Calculated properties

DFT-r2SCAN predicts that Nb2Pt in P4_2/mnm, #136 has a worst-axis resistivity scaling figure of merit ρ0 × λ of 25.2 ×10⁻¹⁶ Ω m². DFT-r2SCAN predicts that CaLaIn6 in P4/mmm has a number of electrons in occupied 5d states per La atom of 2.5, a mean energy of the filled lanthanum 5d states measured from the Fermi level of -2.17 eV, a number of electrons in occupied 4f states per La atom of 0.1, a mean energy of the filled lanthanum 4f states measured from the Fermi level of -1.19 eV, a number of electrons in occupied 5s states per In atom of 1.2 and a mean energy of the filled indium 5s states measured from the Fermi level of -5.14 eV.